{"formula": "C", "sg": "Fd-3m", "case": "Al on C's site next to a vacancy of C, charge -2, spin 1/2, about C2h symmetry, nucleus: C with 4 C at 1.54 to 1.55 Å, 2.47 Å from the atom with the most spin, mean of 4 alike", "xc": "PBEsol on HSE06 geometries", "remark": "not a gapped ground state in this method", "¹³C Fermi contact term a [MHz]": 6.75, "dipolar ¹³C hyperfine coupling constant T (A∥ = a_iso + 2T) [MHz]": 1.32, "net unpaired spin inside the atomic Voronoi polyhedron [electrons]": 0.009}
{"formula": "V_O defect in the interface region of a-La₂O₃ on a-SiO₂", "case": "at a depth of 6.0 Å in amorphous SiO₂ from interface 1, 2-fold coordinated by Si", "xc": "TASK", "remark": "one site in one model; shallow levels aren't counted", "thermodynamically stable charge state for all Fermi levels in the gap of amorphous La₂O₃ [e]": 0.00}
{"formula": "Si", "case": "interstitial carbon neighboring a substitutional aluminum atom (Cᵢ–Al_{Si}), overall spin moment 0 μB when the defect charge is +1, 1 μB when it is 0, metastable arrangement when it is +1", "xc": "HSE", "remark": "the same atoms are lower as another defect; one charge would lose its carrier to a band; such barriers missed their lab check, and real ones can be far lower", "classical activation energy for hole capture at charge 0, from the CC diagram [eV]": 0.08, "Marcus barrier for hole capture in charge state 0 [eV]": 0.08}
{"formula": "Si–N bond hydrolysis of the Si₃N₄ cluster model Si(OH)₃–N(SiH₃)₂ in water, assisted by CH₃COOH", "case": "explicit solvation by 3 further H2O, 1 mol dm⁻³ etchant, by an associative mechanism", "xc": "LC-ωPBE-D3(BJ)/SMD//B3LYP-D4", "remark": "this method missed its lab check; ωB97M-V's Si-N barriers are far below those from measured etch rates", "free energy of activation ΔG_act (25 °C, max. rise from reactants or any prior minimum) [kJ/mol]": 78.6, "log10(k_Eyring/s⁻¹) per bond at 25 °C with 1 mol/L etchant": -1.0}
{"formula": "CH₃CH(CH₃)OH* → CH₃CH(CH₂)OH* + H* on EtCp-precovered Rh(111) (1.9 EtCp/nm²)", "case": "supercell area of 1.57 nm²", "xc": "RPBE//rev-vdW-DF2", "activation energy (Ea) relative to the adsorbed reactant state [eV]": 1.02}
{"formula": "otherwise H-covered cubic SiC(001)-2×1 (3C polytype)", "case": "reaction Cl* → Cl(g) (desorption of a radical) at a surface Si atom, Si-H at a neighbouring site, 1.52 nm² periodic surface cell", "xc": "ωB97M-V//r²SCAN+rVV10", "remark": "not checked against measurements", "reaction energy for desorption [eV]": 4.72}
{"formula": "antiferrodistortive SrTiO₃", "case": "osmium substitutional on titanium (Os_{Ti}), charge +3, spin 1/2, about C1 symmetry, nucleus: O with 1 Os at 1.82 Å, 1 Ti at 2.21 Å and 2 Sr at 2.75 to 2.80 Å, 1.82 Å from the atom with the most spin", "xc": "PBEsol on HSE06 geometries", "remark": "some of the distortion may be the host's own", "Fermi contact hyperfine coupling a_iso of ¹⁷O [MHz]": 0.72, "axial component of the ¹⁷O hyperfine tensor, (A∥ − A_iso)/2 [MHz]": -1.42, "CQ(¹⁷O) [MHz]": -1.12, "net unpaired spin inside the atomic Voronoi polyhedron [electrons]": -0.014}
{"formula": "4H-SiC", "sg": "#186", "case": "carbon vacancy neighboring a gallium substitutional on silicon (V_{C}–Ga_{Si}), 4H polytype, charge 0, spin 1/2, on the hexagonal site of Si and the quasi-cubic site of C, about Cs symmetry, nucleus: C with 4 Si at 1.87 to 1.89 Å, 1.87 Å from the atom with the most spin, mean of 2 alike", "xc": "r²SCAN on HSE06 geometries", "net unpaired spin inside the atomic Voronoi polyhedron [electrons]": 0.039}
{"formula": "amorphous In-Ga-Zn-O (In:Ga:Zn = 1:1:4)", "case": "Zn atom (bonded to 4 O; to 5 O without the defect; 2.79 Å from the defect) at an O vacancy (charge 0; the missing O was bonded to 2 Ga and 2 Zn; nearest metals Ga at 1.5 Å, Ga at 1.6 Å, Zn at 2.5 Å, Zn at 2.8 Å and Zn at 3.3 Å)", "xc": "r²SCAN", "remark": "not checked against measurements; a learned potential made the glass; includes a lasting rearrangement of the glass; with the core hole its sign may differ", "initial-state Zn 1s core-level shift (CLS) from the mean Zn binding energy in the defect-free film [eV]": 0.21, "ΔEB(Zn 1s, initial state) with respect to the same site in the defect-free cell [eV]": 0.10}
{"formula": "the reaction Al(C2H5)3* → Al(C2H5)2* + C2H5* on Al/Ir-terminated IrAl(110) precovered with 6.8 Cl per nm²", "case": "1.02 nm² cell", "xc": "optB88-vdW//rev-vdW-DF2", "remark": "the same calculation in rev-vdW-DF2 missed its lab check on clean surfaces' barriers; an adsorbed state may be short-lived; it may split as it lands; the saddle is mainly another motion than the bond's breaking", "activation energy (Ea) relative to the adsorbed reactant state [eV]": 0.31}
{"formula": "an SnS-type monolayer of SiSe", "case": "in a form that is relaxed from a start with the two planes slid opposite ways, and the metals close together between the chalcogens, on the polar form's lattice", "xc": "GGA-PBEsol", "remark": "not checked against measurements; the gap closes away from the polar form, so it's sensitive to the k-mesh; the gap closes, so it's sensitive to the k-mesh", "energy referenced to the polar state [meV per 4-atom cell]": -722.69}
{"formula": "MoO₂Br₂* → MoO₂Br* + Br* on Mo(321) precovered with 6.3 Br/nm²", "case": "supercell area of 1.11 nm²", "xc": "RPBE//rev-vdW-DF2", "remark": "the layer rearranges into a higher form than its reference, and a lower one may exist; the saddle has no imaginary mode on a rigid slab", "activation energy (Ea) relative to the adsorbed reactant state [eV]": 0.42}
{"formula": "amorphous HfO2 with 6.7 OH per nm²", "case": "C atom (in C12H29N3Ta; bonded to 3 H and C; one of 7 alike) of the adsorbed product of the step O-H* + Ta(NtBu)(NEt2)3 → O-Ta(NtBu)(NEt2)2* + HNEt2, coverage 0.84 per nm²", "xc": "r²SCAN ΔSCF on r²SCAN+rVV10 geometries", "remark": "its lab check passed, but had no case like this; one small patch, and a learned potential made the glass; the product may have lower forms", "C 1s core-level binding energy (CLBE, from the surface's pre-adsorption vacuum level, aligned to one measured peak) [eV]": 289.02}
{"formula": "tetragonal PbTiO₃", "case": "carbon substitutional on oxygen (C_{O}), 2c Wyckoff site, 2 Ti neighbors, mean distance 1.97 Å", "xc": "DD-RSH-CAM", "remark": "an unsure finite-size correction", "transition level ε(6+/4+) measured from the VBM [eV]": 1.62, "transition level ε(6+/4+) measured down from the CBM [eV]": 2.24}
{"formula": "InP", "sg": "#216", "case": "Ge_P at the In core of the 90° Shockley partial dislocation, Burgers vector 1/6⟨112⟩, line along ⟨110⟩, glide plane (111), core structure: glide set, with the double-period reconstruction, one defect per 16.7 Å of line", "xc": "r²SCAN", "nearest-neighbor distance of Ge in bulk, q = -1 [angstrom]": 2.56, "Löwdin atomic charge on Ge in the bulk (q = -1) [e]": -0.38}
{"formula": "amorphous In-Ga oxide (In:Ga = 1:5)", "case": "O atom (neighbours Ga at 1.82 Å (which has 4 O), Ga at 1.89 Å (4 O), Ga at 2.12 Å (5 O); 2.59 Å from the defect) at an O vacancy (charge 0; the missing O was bonded to 3 Ga; nearest metals Ga at 1.4 Å, Ga at 1.7 Å, Ga at 2.1 Å, Ga at 3.1 Å and Ga at 3.6 Å)", "xc": "r²SCAN with a full core hole", "remark": "such values missed their lab check; a learned potential made the glass", "O K-edge XANES onset shift (same atom, with defect minus without) [eV]": -1.32, "O K-edge XAS spectral centroid relative to that of the same atom in the absence of the defect [eV]": -0.01}
{"formula": "amorphous In-Ga-Zn-O (In:Ga:Zn = 1:1:2)", "case": "O atom (bonded to 1 In, 1 Ga and 1 Zn; 3.08 Å from the defect) at interstitial H (charge -1; as a hydroxyl; nearest metals Zn at 2.4 Å, Zn at 2.4 Å, Zn at 2.5 Å, Zn at 2.8 Å and In at 2.9 Å)", "xc": "r²SCAN", "remark": "not checked against measurements; a learned potential made the glass; it may ionize in a larger cell; metals trap two of the electrons, and in HSE06 such forms are almost never as stable as charge +1; includes a lasting rearrangement of the glass; without the cell's charged background, about 0.2 eV higher per unit of positive charge; with the core hole its sign may differ", "initial-state O 1s core-level shift (CLS) from the mean O binding energy in the defect-free film [eV]": -0.08, "ΔEB(O 1s, initial state) with respect to the same site in the defect-free cell [eV]": -0.16}
{"formula": "free film of θ (C2/m) Al2O3", "case": "Δμ_H2O = -1.0 eV (vs. the gas-phase H2O molecule, 0 K), using only bulk and surface energies", "xc": "r²SCAN+rVV10", "remark": "this method missed its lab check; rough under about 2 nm", "thickness below which it is more stable than the α (corundum, R-3c) phase (at that phase's density) [nm]": 1.1}
{"formula": "hydroxylated monoclinic ZrO₂ (1̄11) facet with 4.5 μ-OH groups per nm²", "case": "C atom (bonded to H, 2 C and Hf; C-C 1.41 to 1.42 Å, C-Hf 2.53 Å; one of 5 alike) of intact adsorbed HfCp2Cl2, 0.75 nm⁻² coverage", "xc": "HSE06 ΔSCF on r²SCAN+rVV10 geometries", "remark": "its lab check passed, but had no case like this; partly dissociated, with a bond stretched by over 18%; at best metastable, as a reacted form is lower; a bond of the surface opens", "C 1s core-level binding energy (CLBE, from the surface's pre-adsorption vacuum level, aligned to one measured peak) [eV]": 289.30}
{"formula": "Ge4Se3S", "sg": "P-1", "case": "P on Ge's site, an ordered alloy, on the 2i site with 1 S + 2 Se neighbours at a mean 2.53 Å", "xc": "HSE", "remark": "this method missed its lab check", "transition level ε(+/-) measured from the VBM [eV]": 0.90, "transition level ε(+/-) measured down from the CBM [eV]": 0.56}
{"formula": "polar Pca2₁ phase of Hf₀.₇₅Zr₀.₂₅O₂ with 6.25 cat.% Ge", "case": "zero stress, single Hf₂₃Zr₇Ge₂O₆₄ SQS, homogeneous polarization switching via Pbcm, O ions crossing the cation planes", "xc": "r²SCAN+rVV10", "volume per cation site at the transition state [Å^3]": 32.15, "calculated energy gap (at the transition state) [eV]": 4.17}
{"formula": "cubic Y2O3", "sg": "Ia-3", "case": "F on O's site next to Si on Y's site, charge 0, on the Y site with 6 O at 2.25 to 2.33 Å", "xc": "r²SCAN", "remark": "such values missed their lab check", "initial-state O 1s core-level binding energy shift relative to the pristine crystal for an atom 1.9 Å from the defect center [eV]": 0.79, "initial-state O 1s core-level binding energy shift relative to the pristine crystal for an atom 2.1 Å from the defect center [eV]": 0.77, "initial-state O 1s core-level binding energy shift relative to the pristine crystal for an atom 2.2 Å from the defect center [eV]": 0.70, "initial-state O 1s core-level binding energy shift relative to the pristine crystal for an atom 2.7 Å from the defect center [eV]": -0.55, "initial-state O 1s core-level binding energy shift relative to the pristine crystal for an atom 2.8 Å from the defect center [eV]": -0.54, "initial-state O 1s core-level binding-energy shift relative to the perfect crystal (single atom 3.8 Å from the defect center, lower value of the 2 inequivalent sites at that distance) [eV]": 0.01}
{"formula": "bare (110)-oriented GaAs substrate", "case": "etch step (*As)2(*AsBr)GaBr → the surface without it + GaBr(g) (GaBr leaving; once the site has reacted with 1 Br2), cell area 1.35 nm²", "xc": "RPBE//r²SCAN+rVV10", "remark": "not checked against measurements; a spin crossing wasn't calculated; a structure isn't fully relaxed; it's only for a move to another site; the saddle may be that of another motion", "kinetic barrier [eV]": 1.95, "E(TS) − E(adsorbed products) [eV]": 1.11}
{"formula": "ZnS", "sg": "#186", "case": "(0001)-oriented surface, wurtzite-type slab 18.8 Å thick, stepped surface with cell edges of 7.62 and 7.62 Å enclosing 60°, for the zinc atom 1.45 Å deeper than the top atom of one face", "xc": "r²SCAN", "remark": "may depend on the slab's thickness", "partial charge from Bader analysis [e]": 1.01, "minimum Zn-S distance [angstrom]": 2.363}
{"formula": "Co diffusion along the Σ13 (320)[001] symmetric tilt grain boundary in fcc Cu", "xc": "RPBE", "remark": "the same calculation in r2SCAN missed its lab check; may depend on the cell's width", "activation energy Q for diffusion parallel to [23̄0], incl. any defect formation [eV]": 0.80, "activation energy difference relative to bulk diffusion, along the easiest direction [eV]": -1.20, "Qgb,min − Q_bulk + E_seg [eV]": -1.15}
{"formula": "bare rutile TiO2(110)", "case": "ordered monolayer of the amine C10H6F17N (R-NH2 → RNH2*, R = 1H,1H,2H,2H-perfluorodecyl), 2.09 molecules per nm², 2 per cell", "xc": "r²SCAN+rVV10 on rev-vdW-DF2 geometries", "remark": "not checked against measurements; sensitive to the slab's thickness", "reaction energy per molecule relative to the uncoated surface and gas-phase molecules (negative = favorable) [eV]": -2.33}
{"formula": "ScAl", "sg": "#221", "case": "substrate-free layer, 0.95 nm thick, parallel to the (110) plane, 4-atomic-layer-thick film", "xc": "r²SCAN", "relaxed interlayer spacing d_1,2 (layers numbered from the top) [angstrom]": 2.395, "relaxed interlayer spacing d_2,3 (layers numbered from the top) [angstrom]": 2.482, "relaxed interlayer spacing d_3,4 (layers numbered from the top) [angstrom]": 2.395}
{"formula": "SiH₄* → SiH₃* + H* on Si-terminated C54-TiSi₂(111) with preadsorbed CH₃ at 10.3 nm⁻²", "case": "supercell area of 1.36 nm²", "xc": "optB88-vdW//rev-vdW-DF2", "remark": "the same calculation in rev-vdW-DF2 missed its lab check on clean surfaces' barriers; the layer has a lower arrangement that the search missed; the surface itself rearranges; may include a further rebuilding of the surface", "saddle-point energy with respect to the gaseous reactant [eV]": 0.69}
{"formula": "ordered Hf₀.₅Zr₀.₅O₂", "sg": "#7", "case": "lanthanum substitutional on hafnium neighboring a carbon substitutional on oxygen (La_{Hf}–C_{O}), polar orthorhombic phase, Hf and Zr in alternate (001) planes, charge 0, spin 1/2, on the O site with 2 Hf and 2 Zr at a mean 2.19 Å, about C1 symmetry, nucleus: C with 1 O at 1.40 Å, 2 Zr at 2.15 to 2.59 Å, 1 Hf at 2.17 Å and 1 La at 2.58 Å, part of the defect and with the most spin", "xc": "HSE", "remark": "this charge is never the stable one", "¹³C Fermi contact term a [MHz]": 36.4, "dipolar ¹³C hyperfine coupling constant T (A∥ = a_iso + 2T) [MHz]": 55.3, "net unpaired spin inside the atomic Voronoi polyhedron [electrons]": 0.595, "net s-electron spin within the atom's projector augmented-wave sphere [electrons]": 0.015, "integrated p spin density inside the atomic PAW sphere [electrons]": 0.293}
{"formula": "amorphous Ga₂O₃", "case": "O atom (bonded to 3 Ga at 1.86 to 1.90 Å) (the higher in coupling of 2 such), undefected host, quenched structure no. 8", "xc": "LAK on r²SCAN geometries", "remark": "such values missed their lab check; a learned potential made the glass", "oxygen-17 quadrupolar coupling C_Q [MHz]": 5.61}
{"formula": "clean (101̄0) facet of GaN", "case": "ordered monolayer of the sulfonic acid C12H26O3S (R-SO3H → RSO3* + H*, R = dodecyl, H* on a surface anion), 3.04 molecules/nm², 1 per cell", "xc": "BEEF-vdW on rev-vdW-DF2 geometries", "remark": "this kind of calculation missed its lab check; such changes were mostly too negative", "coating-induced vacuum level shift without band bending [eV]": -0.29}
{"formula": "amorphous oxide of Ga and Zn in the atomic ratio 5:1", "case": "O atom (bonded to 3 Ga; 2.90 Å from the defect) at interstitial H (charge -1; as a hydroxyl; nearest metals Zn at 2.3 Å, Ga at 2.3 Å, Ga at 2.4 Å, Ga at 2.7 Å and Ga at 3.0 Å)", "xc": "r²SCAN", "remark": "such values missed their lab check; a learned potential made the glass; metals trap two of the electrons; includes a lasting rearrangement of the glass", "oxygen-17 quadrupolar coupling C_Q [MHz]": 5.98, "EFG asymmetry parameter η": 0.10}